Computed values

LuCuAl (space group P63mc) (lattice fixed to that of LuCuSn) was studied in r2SCAN+SOC, where its average DOS within approximately ±0.2 eV of the Fermi level equals 0.527 states/eV per atom.
Within PBEsol, Hf2TiCN (space group R3m) is found to have an average DOS within approximately ±0.2 eV of the Fermi level of 0.673 states/eV per atom, an orientationally averaged unscreened plasma frequency of 3.023 eV, an intraband plasma energy for polarisation parallel to the basal plane of 3.164 eV, a c-axis Drude plasma frequency of 2.722 eV, a ⟨ρλ⟩ (orientational average) of 12.64 10⁻¹⁶ Ω m² and an ab-plane ρ × λ of 11.86 10⁻¹⁶ Ω m².
SrRhGeSi2 (space group I4mm) was studied in SCAN+rVV10, where its average DOS within approximately ±0.2 eV of the Fermi level equals 0.346 states/eV per atom.
LiSeS7 (space group Cm) was studied in HSE12, where its average DOS within approximately ±0.2 eV of the Fermi level equals 0.224 states/eV per atom.
NiAs-type NbS (space group P63/mmc) was studied in AM05, where its average DOS within approximately ±0.2 eV of the Fermi level equals 0.641 states/eV per atom and its avg. Fermi velocity v_F equals 5.260 10⁵ m/s.
Within TPSS, NiCu2In (space group P4/mmm) is found to have an average DOS within approximately ±0.2 eV of the Fermi level of 0.468 states/eV per atom and an avg. Fermi velocity v_F of 6.113 10⁵ m/s.
MgGa3O (space group Pm-3m) was studied in PBEsol, where its average DOS within approximately ±0.2 eV of the Fermi level equals 0.438 states/eV per atom.
Within WC, HfW2SiC4 (space group P3m1) is found to have an average DOS within approximately ±0.2 eV of the Fermi level of 0.233 states/eV per atom.
HfNbCr4 (space group F-43m) was studied in PBEsol, where its average DOS within approximately ±0.2 eV of the Fermi level equals 0.632 states/eV per atom, its G_VRH equals 82.00 GPa, its Hill Young's modulus E_H equals 219.5 GPa, its second-order elastic constant C11 equals 325.8 GPa, its second-order elastic constant C12 equals 176.8 GPa and its second-order elastic constant C44 equals 87.43 GPa.
TiRu6Rh (space group Fm-3m) was studied in revTPSS, where its average DOS within approximately ±0.2 eV of the Fermi level equals 0.995 states/eV per atom.
Within HSE06, PdZnSb2 (space group P-3m1) is found to have an average DOS within approximately ±0.2 eV of the Fermi level of 0.333 states/eV per atom and an avg. Fermi velocity v_F of 6.701 10⁵ m/s.
SrMgCd5 (space group I-4m2) was studied in OFR2, where its average DOS within approximately ±0.2 eV of the Fermi level equals 0.321 states/eV per atom.
ZrNiAgAl (space group P-3m1) was studied in r²SCAN, where its average DOS within approximately ±0.2 eV of the Fermi level equals 0.451 states/eV per atom.
Within HSE06, CrB-type SrSi (space group Cmcm) is found to have an average DOS within approximately ±0.2 eV of the Fermi level of 0.249 states/eV per atom.
Within PBEsol, Ir2TiAl4 (space group R-3m) is found to have an average DOS within approximately ±0.2 eV of the Fermi level of 0.344 states/eV per atom, a G_VRH of 65.23 GPa, a Hill Young's modulus E_H of 173.7 GPa, a second-order elastic constant C11 of 286.3 GPa, a second-order elastic constant C12 of 164.3 GPa and a second-order elastic constant C13 of 86.49 GPa.
Within OFR2, CaYPdAg (space group F-43m) is found to have an average DOS within approximately ±0.2 eV of the Fermi level of 0.616 states/eV per atom and an avg. Fermi velocity v_F of 6.453 10⁵ m/s.